1. CaPaWO6 in P-31c: r²SCAN Pa local moment 0.17 Bohr magnetons, W local moment 0.36 Bohr magnetons